First-principles data

MnP-type PtSi, Si-site Nb, on 1 of 16 sublattice sites | PET-MAD-S 1.6 (machine-learned potential) | substitution energy: 1.55 eV
BrH3O, neutral O vacancy in a sheet, 35-atom host supercell, chemical potentials taken from the elemental phases | r²SCAN+D3(BJ)-ATM | formation energy: 4.66 eV
rhombohedral Al4IrNi2Rh (R-3m), (11-20) face, thickness t = 8.3 Å | r2SCAN | work function: 4.94 eV
tetragonal Ge3Ru4Ti (I4/mmm), (100) face, thickness t = 6.4 Å | r²SCAN+SOC | density of states within about 0.2 eV of the Fermi level: 0.614 states/eV per atom
orthorhombic IrSiTa (Pnma), Ta-site Hf, doped with 25% hafnium | LDA | density of states within about 0.4 eV of the Fermi level: 0.410 states/eV per atom
hexagonal AuLaSn (P63mc) | r2SCAN (remark: doubtful: it includes the strain energy of another functional's geometry) | formation energy: -0.96 eV/atom
rhombohedral Ba4O6Pt (R-3c), Pt-site Nb, on 1 of 4 sublattice sites | r2SCAN | net spin moment of the cell: 1 μB | largest spin moment on one atom: 0.258 μB
cubic O2Ru (Pa-3) | optB88-vdW | density of states within about 0.4 eV of the Fermi level: 0.562 states/eV per atom
TaGeSb, (100) film, about 7 Å thick (on the ordered crystal's own axes), with Zr for the outermost Ta | LDA | density of states within about 0.2 eV of the Fermi level: 0.528 states/eV per atom
tetragonal Hf3O8Zr (I-42m), neutral Hf vacancy (site 1 of 2), 24-site supercell | PBEsol | net spin moment of the cell: 4 μB | largest spin moment on one atom: 0.601 μB
tetragonal AgCl3Na2 (I4/mmm) | PBEsol (remark: without LO-TO splitting) | highest zone-center phonon: 197 cm-1
tetragonal CaN2Si (I-42d) | LDA | electron effective mass: 1.28 m_e
orthorhombic Mg2N3P (Cmc21), P-site Co, on 1 of 6 sublattice sites | PET-OMat-S (machine-learned potential) | substitution energy: 5.07 eV
tetragonal GeO8Si2Sn (P-4), neutral Ge antisite on the Si site, 24-site supercell | HSE06 | mean outward shift of the defect site's first shell of neighbours: 0.119 Å | largest shift of a host atom: 0.140 Å
Y4Rh3Au (P4/mmm), neutral Y-on-Rh antisite (site 2 of 2), 32-atom cell | HSEsol | density of states within about 0.4 eV of the Fermi level: 0.479 states/eV per atom
orthorhombic HgP2Sr2 (Cmc21), Sr-site Na (5-fold site), doped with 25% sodium | r2SCAN (remark: doubtful: the result may have an error that comes from the set-up or the analysis) | mean distance from the doped site to its 5 nearest neighbours: 3.125 Å
tetragonal CoNi2Ta (I-4m2), (100) face, thickness t = 3.6 Å | r2SCAN | mean distance to the nearest neighbour: 2.367 Å | distance between the film's outermost nuclei: 2.284 Å | shortest distance between two atoms: 2.355 Å
monoclinic CuIn3 (P21/m) | r2SCAN | lattice constant a: 4.260 Å | lattice constant b: 7.881 Å | lattice constant c: 5.445 Å | density: 7.841 g/cm³ | mean distance to the nearest neighbour: 2.757 Å | β of the conventional cell: 109.0 °
triclinic BiIrO6Sr2 (P-1) | LDA (remark: not the ground state) | magnetic moment: 0.08 μB/atom
trigonal CoMn2O6 (P-31m), isolated sheet, N = 2 layers | r2SCAN | electron affinity: 7.74 eV
cubic AgLaMg2 (F-43m), La-site Sr, on 1 of 8 sublattice sites | PET-OMat-S (machine-learned potential) | substitution energy: 0.50 eV
orthorhombic AtI3N4Zr4 (Fmm2) | r²SCAN+D3(BJ) | electron effective mass: 0.44 m_e
Co2SnGe (P21/c) | PBEsol | theoretical band gap: 0.00 eV
rhombohedral Ca2Pd3Zn (R-3m), neutral Pd antisite on the Zn site, 24-site supercell | HSE06 | density of states within about 0.4 eV of the Fermi level: 0.274 states/eV per atom